Computed values

Ac<sub>3</sub>Be<sub>4</sub>O<sub>10</sub>Sm in P1, (0 1 1) surface / r2SCAN meta-GGA / surface formation energy: 1.21 J/m^2
AcO<sub>4</sub>Ta in Pnma / r2SCAN meta-GGA / volume: 14.3 A^3/atom
VWTc2 in Fm-3m, (331) surface / DFT (PBEsol) / work function φ: 4.52 eV
Al<sub>3</sub>LaO<sub>7</sub>Sr in Cmm2 / r2SCAN meta-GGA / magnetic moment per atom: 0.00 Bohr magnetons per atom
BaV4O9 in P2/c / r2SCAN+U / mean free path at which the normalized cumulative κ<sub>ph</sub> reaches 0.5 at 300 K in r²SCAN+U BTE calculations: 21.9 nm / Γ<sub>4ph</sub>/Γ<sub>total</sub> of heat-carrying phonons at 300 K (r2SCAN+U, BTE): 8.4 %
Pt<sub>5</sub>SbTe<sub>2</sub> in I4/mmm / r2SCAN+D4 / volume: 19.7 A^3/atom
C<sub>12</sub>GeSi<sub>11</sub> in P-4m2, (0 0 1) surface / r2SCAN meta-GGA (remark: may be polar) / surface formation energy: 2.54 J/m^2
AgAuSe<sub>3</sub>Si in Cc / AMSET without the carriers' screening of phonons (r2SCAN's bands fitted to HSE06's, with spin-orbit coupling) / POP share of the total electron scattering rate at 600 K (pure crystal): 82 % / n-type power factor anisotropy at 600 K (AMSET, best-axis peak over worst-axis value at the same doping): 2.0 / maximum n-type power factor along the best axis at 600 K (AMSET): 15.2 μW/(cm K²) / σ (AMSET, n<sub>e</sub> = 10¹⁹ cm⁻³, T = 600 K): 24 S/cm / AMSET-calculated mobility at 600 K for an electron concentration of 10¹⁹ cm⁻³: 15 cm² V⁻¹ s⁻¹
BiTl in P2<sub>1</sub>/m, spin-orbit: if heavy / Eliashberg theory (on r2SCAN's linear response, with PBEsol's spin-orbit correction) / isotropic Eliashberg T<sub>c</sub>: 5.3 K / anisotropic Eliashberg T<sub>c</sub> (r2SCAN, with any spin-orbit correction): 5.5 K / electron-phonon mass enhancement parameter λ: 1.93 / α²F-weighted log-average phonon energy from r2SCAN, including any correction for SOC: 3.1 meV / Sommerfeld constant from r2SCAN with any spin-orbit coupling correction included: 5.75 mJ/(mol K²) / clean-limit λ<sub>L</sub> (r2SCAN, SOC-corrected where applicable): 90 nm
ScZr<sub>3</sub> in Pm-3m / r2SCAN with the coupling to phonons / electronic specific heat coefficient γ calculated with r2SCAN: 33.60 mJ/(mol K²)
NbSeBr3 in P2/c / r2SCAN's bands fitted to HSE06's (with spin-orbit coupling) / HSE06+SOC band gap of the bands used: 1.68 eV
Ce<sub>2</sub>Nb<sub>3</sub>S<sub>12</sub>Ta<sub>3</sub> in R32 / r2SCAN meta-GGA / mass density: 5.83 g cm⁻³ / formation energy with respect to competing phases: -3 meV/atom / cohesive energy per atom: 5.94 eV atom⁻¹